Relaxed structures from a DFT study of Sc on Y's site in Y2O3 (Ia-3)

They can include metastable forms and reference structures, such as a clean host or a free molecule. Learned potentials proposed many of the starting structures, and made any amorphous part.

A periodic cell (O96ScY63, charge -1, net moment 1 μB), relaxed in HSE06:
160
Lattice="0 -10.6089 -10.6089 -10.6089 10.6089 0 10.6089 0 -10.6089" pbc="T T T"
O 6.805 -6.693 -20.173
O 9.621 -9.184 -19.865
O 1.333 -0.972 -19.781
Y 7.609 -5.306 -18.565
Y -2.27 -0.012 -18.594
Y 5.293 -2.644 -18.232
Y 0.012 2.641 -18.239
O 9.228 -6.356 -17.408
O 3.921 -4.259 -17.405
O 1.379 1.045 -17.386
O 6.347 -6.797 -17.296
O 1.042 -3.807 -17.301
O -1.033 -1.49 -17.31
O 6.788 -3.924 -16.961
O 3.811 -1.38 -16.957
O -1.494 1.376 -16.972
Y 7.939 -7.616 -15.901
Y 0.005 -5.31 -15.908
Y 5.307 -5.323 -15.897
Y 2.653 -3.003 -15.916
Y -2.65 -2.306 -15.923
Y -0.003 0.005 -15.915
Y 5.303 -0.001 -15.912
Y 2.653 2.304 -15.909
O 3.8 -6.699 -14.864
O -1.49 -3.929 -14.87
O 9.12 -3.919 -14.868
O 1.49 -1.379 -14.87
O -3.826 1.367 -14.868
O 3.907 -9.626 -14.532
O 4.259 -3.817 -14.533
O -4.254 -1.503 -14.547
O 6.35 -1.492 -14.532
O 1.042 1.489 -14.528
O -1.045 3.811 -14.533
O 6.678 -6.353 -14.42
O 1.378 -4.255 -14.425
O -1.377 -1.049 -14.432
O 3.925 1.042 -14.414
Y 5.212 -8.03 -13.552
Y -0.001 -2.655 -13.612
Y -2.299 -5.312 -13.256
Y 3.008 -5.304 -13.254
Y -2.997 -0.002 -13.263
Y 2.3 0.002 -13.261
Y -2.314 5.301 -13.267
Y 7.616 -0.01 -13.248
Y -0.02 -7.991 -12.865
Y -5.31 -2.658 -12.915
Y 5.303 -2.65 -12.911
Y -0.001 2.654 -12.91
O 1.389 -6.377 -12.11
O -3.923 -4.267 -12.096
O 6.697 -4.237 -12.099
O -6.717 -1.12 -12.116
O 3.921 -1.032 -12.099
O -1.361 1.037 -12.102
O 1.382 4.259 -12.096
O 4.312 -6.683 -11.993
O -1.044 -3.82 -11.991
O 1.041 -1.489 -11.992
O -4.188 1.501 -11.998
O 6.362 1.491 -11.986
O 4.262 3.807 -11.988
O -1.034 6.789 -11.992
O 3.814 -3.893 -11.65
O -3.836 -1.374 -11.667
O 6.783 -1.378 -11.652
O -1.483 3.927 -11.652
O -1.493 -6.705 -11.644
O 1.494 1.382 -11.649
O 1.311 -9.265 -11.502
Y 2.71 -7.677 -10.682
Y -5.385 0.075 -10.683
Y 0.017 -5.323 -10.604
Y 5.31 -5.281 -10.6
Y -2.662 -2.992 -10.615
Y -7.99 -2.279 -10.62
Y 2.65 -2.297 -10.61
Y -0.001 0.001 -10.608
Y 5.305 0.001 -10.611
Sc 10.599 0.002 -10.608
Y -2.649 2.307 -10.605
Y 7.983 2.266 -10.594
Y 2.653 3.004 -10.608
Y -0.002 5.308 -10.612
Y -2.631 7.627 -10.621
O 1.49 -3.922 -9.57
O -1.492 -1.38 -9.567
O 3.818 1.382 -9.575
O -3.801 3.939 -9.556
O 1.488 6.698 -9.565
O -1.438 9.26 -9.63
O -6.798 1.394 -9.483
O 1.044 -6.792 -9.231
O -4.263 -3.814 -9.232
O -6.388 -1.48 -9.239
O 4.26 -1.487 -9.234
O -1.038 1.486 -9.224
O 1.042 3.818 -9.228
O -4.233 6.821 -9.223
O -1.382 -4.26 -9.124
O 1.378 -1.043 -9.117
O 6.699 1.038 -9.118
O -3.932 1.057 -9.131
O -6.675 4.259 -9.129
O 3.923 4.261 -9.118
O -1.373 6.368 -9.12
Y -0.002 -2.656 -8.305
Y -5.301 2.656 -8.294
Y 5.311 2.653 -8.313
Y 0.011 7.988 -8.338
Y 2.308 -5.322 -7.973
Y -7.627 0.007 -7.963
Y -2.315 0.003 -7.963
Y 3.003 0 -7.96
Y -2.991 5.314 -7.956
Y 2.3 5.311 -7.955
Y 0 2.649 -7.603
Y -5.303 7.954 -7.612
O -3.929 -1.044 -6.797
O 1.38 1.04 -6.789
O -1.376 4.262 -6.792
O -6.684 6.342 -6.796
O -3.905 9.547 -6.822
O 1.043 -3.816 -6.686
O -1.045 -1.487 -6.686
O -6.344 1.495 -6.661
O 4.262 1.489 -6.716
O -4.251 3.82 -6.677
O 3.815 -1.388 -6.369
O 1.488 3.925 -6.354
O -1.49 1.381 -6.348
O -9.117 3.92 -6.349
O -3.815 6.681 -6.344
Y -0.002 -5.303 -5.305
Y -2.653 -2.306 -5.307
Y 0.015 -0.006 -5.285
Y 5.313 -0.004 -5.327
Y 2.653 2.287 -5.304
Y -2.649 3 -5.299
Y -5.308 5.305 -5.306
Y -7.963 7.621 -5.296
O -3.808 1.378 -4.253
O -6.792 3.92 -4.255
O 1.493 -1.373 -4.239
O 1.04 1.5 -3.888
O -1.048 3.807 -3.912
O -6.353 6.787 -3.927
O -1.386 -1.042 -3.822
O -3.924 4.26 -3.809
O -9.231 6.356 -3.805
Y 0.008 -2.617 -2.983
Y -5.299 2.65 -2.997
Y -7.61 5.305 -2.651
Y 2.328 0.098 -2.55
O -1.376 0.961 -1.423
O -9.647 9.199 -1.329
O -6.807 6.669 -1.038
Y -5.305 5.303 -0.001

A periodic cell (O96ScY63, charge +1, net moment 1 μB), relaxed in HSE06:
160
Lattice="0 -10.6089 -10.6089 -10.6089 10.6089 0 10.6089 0 -10.6089" pbc="T T T"
Sc 0.101 -0.069 -21.145
O 6.802 -6.685 -20.164
O 9.627 -9.182 -19.982
O 1.356 -0.969 -19.782
Y 7.61 -5.289 -18.55
Y -2.276 -0.023 -18.611
Y 5.295 -2.649 -18.221
Y 0.015 2.647 -18.247
O 9.234 -6.354 -17.42
O 3.927 -4.258 -17.401
O 1.378 1.048 -17.414
O 6.351 -6.784 -17.294
O 1.044 -3.808 -17.301
O -1.044 -1.491 -17.326
O 6.799 -3.914 -16.952
O 3.801 -1.376 -16.969
O -1.49 1.379 -17.031
Y 7.961 -7.614 -15.927
Y 5.305 -5.304 -15.907
Y 2.648 -3 -15.914
Y -2.652 -2.302 -15.926
Y -5.3 -0.002 -15.913
Y -0.003 -0.002 -15.927
Y 2.644 2.307 -15.913
O 3.819 -6.684 -14.866
O -1.498 -3.929 -14.869
O 9.124 -3.897 -14.862
O 1.48 -1.381 -14.876
O -3.805 1.378 -14.877
O 4.256 -3.816 -14.529
O -4.259 -1.493 -14.541
O 6.331 -1.498 -14.537
O 1.035 1.487 -14.542
O -1.045 3.817 -14.542
O 3.921 -9.566 -14.411
O 6.691 -6.352 -14.431
O 1.379 -4.263 -14.422
O -1.381 -1.044 -14.441
O 3.922 1.046 -14.421
Y 5.311 -7.959 -13.607
Y -0.005 -2.655 -13.613
Y -2.303 -5.315 -13.268
Y 3.008 -5.304 -13.262
Y 7.511 -0.051 -13.298
Y -2.997 -0.003 -13.266
Y 2.295 0 -13.264
Y -2.303 5.302 -13.264
Y 0.062 -7.919 -12.906
Y -5.304 -2.654 -12.919
Y 5.284 -2.669 -12.899
Y -0.002 2.651 -12.915
O 1.389 -6.358 -12.1
O -3.925 -4.271 -12.097
O 6.689 -4.258 -12.099
O -6.699 -1.05 -12.098
O 3.92 -1.033 -12.092
O -1.38 1.041 -12.099
O 1.383 4.258 -12.096
O 4.257 -6.8 -11.986
O -1.047 -3.844 -11.99
O 1.038 -1.495 -11.99
O -4.257 1.483 -11.991
O 6.436 1.499 -11.986
O 4.27 3.806 -11.984
O -1.04 6.785 -11.99
O -1.479 -6.767 -11.664
O -3.816 -1.387 -11.658
O 1.488 1.38 -11.654
O -1.487 3.923 -11.655
O 1.426 -9.265 -11.572
O 3.811 -3.924 -11.648
O 6.765 -1.386 -11.647
Y 2.656 -7.621 -10.591
Y 0.004 -5.301 -10.597
Y -2.653 -3.005 -10.611
Y -7.959 -2.291 -10.616
Y 2.644 -2.3 -10.607
Y -5.296 -0.002 -10.611
Y -0.003 0 -10.608
Y 5.292 -0.005 -10.594
Y -2.649 2.302 -10.61
Y 2.649 2.999 -10.608
Y -5.299 5.303 -10.605
Y 0.001 5.3 -10.609
Y -2.636 7.62 -10.623
Y 7.906 2.349 -10.54
O -1.394 9.263 -9.653
O 1.481 -3.924 -9.566
O -1.492 -1.386 -9.555
O -6.78 1.382 -9.568
O 3.818 1.382 -9.558
O -3.811 3.927 -9.564
O 1.495 6.703 -9.565
O 1.047 -6.786 -9.232
O -4.261 -3.815 -9.227
O -6.368 -1.491 -9.231
O 4.26 -1.481 -9.228
O -1.042 1.489 -9.224
O 1.046 3.82 -9.225
O -4.25 6.806 -9.234
O -1.381 -4.266 -9.122
O 1.379 -1.045 -9.113
O -3.921 1.041 -9.119
O 6.692 1.061 -9.109
O -6.685 4.259 -9.116
O 3.927 4.262 -9.115
O -1.377 6.371 -9.12
Y -0.002 -2.65 -8.298
Y -5.295 2.657 -8.306
Y 5.285 2.657 -8.282
Y 0.01 7.962 -8.329
Y 2.306 -5.299 -7.952
Y -7.608 0.018 -7.967
Y -2.303 0.003 -7.954
Y -2.997 5.312 -7.959
Y 2.304 5.309 -7.953
Y 2.995 -0.002 -7.948
Y 0.002 2.655 -7.605
Y -5.304 7.957 -7.61
O -3.93 -1.044 -6.794
O 1.38 1.043 -6.775
O -1.38 4.26 -6.794
O -6.689 6.353 -6.79
O -3.912 9.568 -6.818
O 1.046 -3.811 -6.68
O -1.043 -1.488 -6.66
O -6.358 1.494 -6.691
O 4.256 1.493 -6.678
O -4.256 3.816 -6.685
O -9.131 3.917 -6.36
O -3.818 6.687 -6.352
O 3.813 -1.377 -6.345
O -1.486 1.381 -6.341
O 1.494 3.925 -6.345
Y -0.001 -5.3 -5.305
Y -2.661 -2.306 -5.312
Y -5.328 0.006 -5.325
Y 0.004 0.013 -5.297
Y 2.659 2.305 -5.295
Y -2.651 3 -5.308
Y -5.305 5.308 -5.309
Y 0 5.308 -5.31
Y -7.96 7.617 -5.293
O -3.834 1.374 -4.269
O -6.793 3.921 -4.258
O 1.481 -1.374 -4.221
O 1.051 1.499 -3.894
O -1.031 3.808 -3.915
O -6.353 6.791 -3.923
O -1.389 -0.99 -3.76
O -3.921 4.255 -3.818
O -9.235 6.358 -3.801
Y -0.006 -2.641 -2.973
Y -5.306 2.662 -3.008
Y -7.612 5.303 -2.654
Y 2.284 0.011 -2.617
O -1.263 0.825 -1.53
O -9.631 9.183 -1.316
O -6.801 6.687 -1.045
Y -5.32 5.319 0

A periodic cell (O96ScY63), relaxed in HSE06:
160
Lattice="0 -10.6089 -10.6089 -10.6089 10.6089 0 10.6089 0 -10.6089" pbc="T T T"
O 6.806 -6.695 -20.176
O 9.649 -9.187 -19.878
O 1.342 -0.962 -19.796
Y 7.61 -5.307 -18.569
Y -2.267 -0.013 -18.599
Y 5.298 -2.651 -18.222
Y 0.013 2.637 -18.232
O 9.234 -6.356 -17.413
O 3.924 -4.259 -17.404
O 1.385 1.043 -17.394
O 6.352 -6.795 -17.296
O 1.044 -3.805 -17.304
O -1.038 -1.491 -17.317
O 6.792 -3.924 -16.962
O 3.807 -1.377 -16.965
O -1.487 1.377 -16.984
Y 7.96 -7.614 -15.922
Y 5.305 -5.306 -15.915
Y 2.651 -3.001 -15.916
Y -2.651 -2.302 -15.923
Y 0.001 0 -15.917
Y 2.656 2.303 -15.911
O 3.816 -6.687 -14.868
O -1.491 -3.927 -14.871
O 9.118 -3.923 -14.869
O 1.487 -1.382 -14.87
O -3.812 1.377 -14.871
O 4.258 -3.819 -14.533
O -4.26 -1.493 -14.536
O 6.351 -1.493 -14.531
O 1.043 1.487 -14.532
O -1.043 3.811 -14.537
O 3.916 -9.567 -14.414
O 6.687 -6.353 -14.428
O 1.379 -4.262 -14.423
O -1.382 -1.045 -14.433
O 3.928 1.043 -14.421
Y 5.304 -7.96 -13.61
Y -0.002 -2.655 -13.613
Y -2.3 -5.315 -13.262
Y 2.997 -5.314 -13.26
Y -3.002 -0.004 -13.264
Y 2.303 -0.001 -13.262
Y -2.303 5.3 -13.265
Y 7.623 -0.013 -13.248
Y -0.011 -7.99 -12.877
Y -5.313 -2.653 -12.911
Y 5.302 -2.656 -12.914
Y 0.001 2.651 -12.912
O 1.379 -6.375 -12.098
O -3.925 -4.262 -12.102
O 6.688 -4.26 -12.101
O -6.706 -1.04 -12.099
O 3.923 -1.044 -12.098
O -1.38 1.041 -12.101
O 1.382 4.259 -12.096
O 4.255 -6.804 -11.986
O -1.043 -3.824 -11.992
O 1.043 -1.492 -11.991
O -4.26 1.485 -11.991
O 6.375 1.487 -11.988
O 4.262 3.812 -11.988
O -1.043 6.783 -11.994
O 3.813 -3.928 -11.654
O -3.822 -1.384 -11.654
O 6.785 -1.385 -11.654
O 1.492 1.38 -11.652
O -1.487 3.921 -11.652
O 1.424 -9.269 -11.571
O -1.489 -6.708 -11.649
Y 2.639 -7.623 -10.597
Y 0.002 -5.308 -10.61
Y 5.305 -5.306 -10.61
Y -2.653 -3.004 -10.613
Y -7.988 -2.269 -10.622
Y 2.653 -2.303 -10.609
Y -5.306 -0.001 -10.609
Y 0.001 -0.001 -10.61
Y 5.308 -0.001 -10.611
Y -2.651 2.301 -10.61
Y 7.99 2.266 -10.598
Y 2.655 3.002 -10.607
Y 0 5.306 -10.61
Y -2.637 7.621 -10.622
O 1.489 -3.923 -9.568
O -1.49 -1.382 -9.568
O -6.783 1.383 -9.566
O 3.824 1.381 -9.566
O -3.811 3.926 -9.566
O 1.491 6.706 -9.571
O -1.422 9.267 -9.649
O 1.045 -6.785 -9.225
O -4.26 -3.814 -9.232
O -6.373 -1.489 -9.232
O 4.262 -1.487 -9.229
O -1.041 1.49 -9.229
O 1.045 3.822 -9.227
O -4.253 6.802 -9.234
O -1.38 -4.261 -9.124
O 1.382 -1.043 -9.119
O -3.921 1.041 -9.122
O 6.708 1.038 -9.12
O -6.686 4.258 -9.118
O 3.927 4.26 -9.117
O -1.377 6.373 -9.122
Y 0.001 -2.653 -8.308
Y -5.3 2.654 -8.306
Y 5.315 2.651 -8.309
Y 0.013 7.988 -8.342
Y 2.305 -5.302 -7.955
Y -7.621 0.011 -7.971
Y -2.301 -0.001 -7.958
Y 3.004 0.002 -7.956
Y -2.995 5.312 -7.96
Y 2.302 5.313 -7.958
Y 0.004 2.653 -7.607
Y -5.302 7.958 -7.61
O -3.926 -1.045 -6.798
O 1.384 1.043 -6.787
O -1.377 4.26 -6.797
O -6.685 6.351 -6.792
O -3.914 9.565 -6.806
O 1.045 -3.813 -6.683
O -1.041 -1.489 -6.687
O -6.349 1.49 -6.688
O 4.262 1.491 -6.683
O -4.256 3.817 -6.687
O -9.116 3.921 -6.351
O -3.814 6.685 -6.352
O 3.814 -1.379 -6.348
O -1.485 1.38 -6.349
O 1.493 3.925 -6.348
Y 0.001 -5.306 -5.305
Y -2.654 -2.305 -5.308
Y -5.303 -0.001 -5.305
Y 0.001 -0.002 -5.303
Y 5.305 -0.001 -5.305
Y 2.653 2.3 -5.296
Y -2.649 2.999 -5.304
Y -5.303 5.304 -5.305
Y 0.001 5.303 -5.305
Y -7.958 7.611 -5.297
O -3.805 1.375 -4.255
O -6.79 3.922 -4.257
O 1.489 -1.379 -4.236
O 1.04 1.489 -3.903
O -1.042 3.803 -3.915
O -6.35 6.793 -3.923
O -1.383 -1.045 -3.826
O -3.921 4.257 -3.816
O -9.232 6.354 -3.807
Y -0.011 -2.639 -2.988
Y -5.296 2.649 -2.997
Y -7.608 5.305 -2.651
Y 2.269 0.011 -2.621
O -1.34 0.96 -1.424
O -9.647 9.185 -1.342
O -6.804 6.693 -1.044
Sc 0.001 -0.001 -0.001
Y -5.303 5.303 -0.001

A periodic cell (O96ScY63), relaxed in HSE06:
160
Lattice="0 -10.6089 -10.6089 -10.6089 10.6089 0 10.6089 0 -10.6089" pbc="T T T"
O 6.805 -6.695 -20.175
O 9.648 -9.186 -19.877
O 1.341 -0.961 -19.795
Y 7.609 -5.306 -18.569
Y -2.268 -0.012 -18.598
Y 5.296 -2.65 -18.222
Y 0.012 2.638 -18.231
O 9.232 -6.355 -17.412
O 3.922 -4.258 -17.404
O 1.384 1.044 -17.394
O 6.35 -6.794 -17.296
O 1.042 -3.804 -17.304
O -1.04 -1.49 -17.316
O 6.79 -3.923 -16.962
O 3.806 -1.377 -16.965
O -1.489 1.378 -16.983
Y 7.959 -7.613 -15.922
Y 5.304 -5.305 -15.914
Y 2.649 -3 -15.916
Y -2.652 -2.301 -15.923
Y 0 0.001 -15.916
Y 2.655 2.304 -15.911
O 3.814 -6.687 -14.867
O -1.493 -3.927 -14.871
O 9.117 -3.922 -14.869
O 1.485 -1.381 -14.87
O -3.813 1.378 -14.871
O 4.256 -3.819 -14.533
O -4.262 -1.492 -14.536
O 6.349 -1.492 -14.531
O 1.042 1.488 -14.532
O -1.044 3.811 -14.536
O 3.914 -9.566 -14.413
O 6.685 -6.352 -14.428
O 1.378 -4.261 -14.423
O -1.383 -1.045 -14.432
O 3.926 1.044 -14.421
Y 5.302 -7.959 -13.609
Y -0.003 -2.654 -13.613
Y -2.301 -5.314 -13.261
Y 2.996 -5.313 -13.259
Y -3.004 -0.003 -13.263
Y 2.302 0 -13.262
Y -2.305 5.301 -13.265
Y 7.621 -0.012 -13.248
Y -0.012 -7.989 -12.877
Y -5.314 -2.652 -12.91
Y 5.301 -2.655 -12.914
Y 0 2.652 -12.912
O 1.378 -6.374 -12.098
O -3.927 -4.262 -12.102
O 6.687 -4.259 -12.101
O -6.707 -1.039 -12.099
O 3.922 -1.043 -12.097
O -1.382 1.042 -12.1
O 1.38 4.26 -12.095
O 4.253 -6.803 -11.986
O -1.045 -3.823 -11.992
O 1.041 -1.491 -11.991
O -4.261 1.486 -11.99
O 6.373 1.488 -11.988
O 4.261 3.813 -11.988
O -1.044 6.784 -11.994
O 3.811 -3.927 -11.654
O -3.823 -1.383 -11.654
O 6.784 -1.385 -11.653
O 1.49 1.381 -11.651
O -1.489 3.922 -11.652
O 1.423 -9.268 -11.57
O -1.49 -6.707 -11.649
Y 2.638 -7.622 -10.597
Y 0 -5.307 -10.609
Y 5.304 -5.305 -10.609
Y -2.654 -3.003 -10.612
Y -7.989 -2.268 -10.621
Y 2.652 -2.302 -10.609
Y -5.307 0 -10.609
Y 0 0 -10.609
Y 5.306 0 -10.61
Y -2.653 2.302 -10.61
Y 7.988 2.267 -10.598
Y 2.654 3.003 -10.607
Y -0.001 5.307 -10.61
Y -2.639 7.621 -10.622
O 1.488 -3.923 -9.567
O -1.491 -1.381 -9.567
O -6.785 1.384 -9.566
O 3.822 1.382 -9.565
O -3.812 3.927 -9.565
O 1.489 6.707 -9.57
O -1.423 9.268 -9.649
O 1.043 -6.784 -9.225
O -4.262 -3.813 -9.231
O -6.374 -1.488 -9.231
O 4.26 -1.486 -9.229
O -1.042 1.491 -9.228
O 1.044 3.823 -9.227
O -4.254 6.803 -9.233
O -1.381 -4.261 -9.124
O 1.381 -1.042 -9.118
O -3.923 1.042 -9.121
O 6.706 1.039 -9.12
O -6.688 4.259 -9.118
O 3.926 4.261 -9.117
O -1.379 6.374 -9.121
Y -0.001 -2.652 -8.307
Y -5.302 2.655 -8.305
Y 5.313 2.652 -8.308
Y 0.012 7.989 -8.342
Y 2.304 -5.302 -7.954
Y -7.622 0.012 -7.971
Y -2.303 0 -7.957
Y 3.003 0.003 -7.955
Y -2.997 5.312 -7.96
Y 2.3 5.314 -7.957
Y 0.002 2.654 -7.606
Y -5.303 7.959 -7.61
O -3.927 -1.044 -6.798
O 1.382 1.044 -6.787
O -1.379 4.261 -6.796
O -6.686 6.352 -6.791
O -3.915 9.566 -6.806
O 1.043 -3.812 -6.683
O -1.043 -1.488 -6.687
O -6.35 1.491 -6.688
O 4.261 1.492 -6.683
O -4.257 3.818 -6.686
O -9.118 3.921 -6.35
O -3.815 6.686 -6.351
O 3.812 -1.378 -6.348
O -1.486 1.381 -6.349
O 1.492 3.926 -6.348
Y 0 -5.305 -5.305
Y -2.655 -2.304 -5.308
Y -5.305 0 -5.305
Y -0.001 -0.001 -5.303
Y 5.304 0 -5.305
Y 2.651 2.301 -5.296
Y -2.65 3 -5.303
Y -5.305 5.305 -5.305
Y -0.001 5.304 -5.305
Y -7.96 7.612 -5.297
O -3.806 1.376 -4.254
O -6.791 3.923 -4.257
O 1.488 -1.378 -4.236
O 1.039 1.489 -3.903
O -1.043 3.804 -3.915
O -6.351 6.794 -3.923
O -1.385 -1.044 -3.825
O -3.923 4.258 -3.815
O -9.233 6.355 -3.807
Y -0.013 -2.638 -2.988
Y -5.297 2.65 -2.997
Y -7.61 5.306 -2.65
Y 2.267 0.012 -2.621
O -1.342 0.961 -1.424
O -9.648 9.185 -1.342
O -6.806 6.694 -1.044
Sc 0 0 0
Y -5.305 5.304 -0.001
